Simulation summary

Compound; Space group; System; Method; Remark; Result
rhombohedral lanthanum aluminate; R-3c; Va_O–Ca_La center; hybrid DFT (HSE06); a level of Ca_La–v_O may be missing; "E_bind (p-type limit, EF = Ev, energy released on pairing) 0.07 eV; E_bind (EF = Ev + Eg/2, energy released on pairing) 0.43 eV; E_bind (n-type limit, EF = Ec, energy released on pairing) -0.07 eV"
m-zirconia; -; Si_Zr–Ge_Zr center; hybrid DFT (HSE06); "some electrons of Ge_Zr–Si_Zr(-4) may be the host's own; some electrons of Si_Zr(-2) may be the host's own; a level of Ge_Zr–Si_Zr may be missing"; E_bind (Ge_Zr[2−] + Si_Zr[2−] → (Ge_Zr-Si_Zr)[4−], energy released on pairing) -0.28 eV
alpha-Al2O3; R-3c; Cl on O's site next to La on Al's site; hybrid DFT (HSE06); "Cl_O–La_Al(-1) is lower with its parts further apart; the host may rearrange around Cl_O–La_Al(-1); the host may rearrange around Cl_O(-1)"; E_bind (Cl_O[−] + La_Al[0] → (Cl_O-La_Al)[−], energy released on pairing) 0.50 eV
beta-Ga2O3; C2/m; Zr on Ga's site next to a vacancy of O; hybrid DFT (HSE06); -; "E_bind (Zr_Ga[+] + Va_O[0] → (Zr_Ga-Va_O)[+], energy released on pairing) -0.51 eV; E_bind (Zr_Ga[+] + Va_O[0] + e⁻ → (Zr_Ga-Va_O)[0], energy released on pairing) -0.40 eV"
diamond (carbon); -; P_C–As_C center; DFT (r2SCAN); -; E_bind (As_C[+] + P_C[0] → (As_C-P_C)[+], energy released on pairing) -1.26 eV